Simulation summary

compound & space group & theory & remark & result & observed \\
\hline
Gd2PdN2 & I4/mmm & r²SCAN & - & largest atomic magnetic moment 6.86 μ_B; μ_0M_s 2.09 T; magnitude of the spin polarization at the Fermi level 98 %; E(lowest non-FM order) − E(FM) 0.0 meV per magnetic atom & - \\
Ti$_2$CrLiO$_6$ & #146 & r²SCAN & - & largest atomic magnetic moment 2.38 μ_B; μ_0M_s 0.00 T; E(lowest non-FM order) − E(FM) -4 meV per magnetic atom & - \\
Be$_3$CuMn$_2$ & #194 & r²SCAN & - & largest atomic magnetic moment 3.30 μ_B; μ_0M_s 0.00 T; magnitude of the spin polarization at the Fermi level 0.0 %; E(lowest non-FM order) − E(FM) -145 meV per magnetic atom & - \\
sodium copper trifluoride (NaCuF$_3$) & #72 & r²SCAN & - & largest atomic magnetic moment 0.73 μ_B; μ_0M_s 0.00 T; E(lowest non-FM order) − E(FM) -49 meV per magnetic atom & - \\
BaSr2RuO6 & P21 & r²SCAN & - & largest atomic magnetic moment 1.05 μ_B; μ_0M_s 0.00 T; E(lowest non-FM order) − E(FM) -3 meV per magnetic atom & - \\
protactinium triiodide (PaI$_3$) & #194 & r2SCAN+rVV10 & - & largest atomic magnetic moment 1.61 μ_B; μ_0M_s 0.00 T; E(lowest non-FM order) − E(FM) -4 meV per magnetic atom & - \\
ReFeBa$_2$O$_6$ & #187 & r²SCAN & - & largest atomic magnetic moment 3.75 μ_B; μ_0M_s 0.00 T; magnitude of the spin polarization at the Fermi level 0.0 %; E(lowest non-FM order) − E(FM) -5.4 meV per magnetic atom & ReFeBa2O6 (cubic double perovskite, Fm-3m): saturation moment per atom 0.304 μB (polycrystal, low temperature) \\
Cr2RhPt5 & I4/mmm & GGA-PBE & - & largest atomic magnetic moment 2.62 μ_B; μ_0M_s 0.47 T; magnitude of the spin polarization at the Fermi level 50 %; E(lowest non-FM order) − E(FM) 20 meV per magnetic atom & - \\
Cu$_2$PbAg$_4$O$_8$ & #139 & r²SCAN & - & largest atomic magnetic moment 0.29 μ_B; μ_0M_s 0.00 T; magnitude of the spin polarization at the Fermi level 10 %; E(lowest non-FM order) − E(FM) 5.7 meV per magnetic atom & - \\
europium oxysulfate (Eu$_2$O$_2$(SO$_4$)) & #121 & r²SCAN & - & largest atomic magnetic moment 5.98 μ_B; μ_0M_s 1.16 T; E(lowest non-FM order) − E(FM) 1 meV per magnetic atom & - \\
MnCs$_2$O$_3$ & #5 & r2SCAN+U & the magnetic order is undecided & largest atomic magnetic moment 2.39 μ_B; μ_0M_s 0.26 T; E(lowest non-FM order) − E(FM) 0.0 meV per magnetic atom & - \\
Np$_3$Cs$_2$O$_{11}$ & #99 & r²SCAN & - & largest atomic magnetic moment 0.98 μ_B; μ_0M_s 0.00 T; E(lowest non-FM order) − E(FM) -21 meV per magnetic atom & - \\
FeMnF$_4$ & #12 & r2SCAN+U & - & largest atomic magnetic moment 4.23 μ_B; μ_0M_s 0.78 T; E(lowest non-FM order) − E(FM) -14.4 meV per magnetic atom & - \\
sodium manganese trichloride (NaMnCl$_3$) & #188 & r2SCAN+U & - & largest atomic magnetic moment 4.51 μ_B; μ_0M_s 0.00 T; E(lowest non-FM order) − E(FM) -14.2 meV per magnetic atom & - \\
Os$_3$NaO$_9$ & #164 & r²SCAN & - & largest atomic magnetic moment 0.38 μ_B; μ_0M_s 0.00 T; magnitude of the spin polarization at the Fermi level 0.0 %; E(lowest non-FM order) − E(FM) -12 meV per magnetic atom & - \\
VTl$_2$Br$_5$ & #63 & r2SCAN+U+rVV10 & - & largest atomic magnetic moment 1.86 μ_B; μ_0M_s 0.00 T; E(lowest non-FM order) − E(FM) -1 meV per magnetic atom & - \\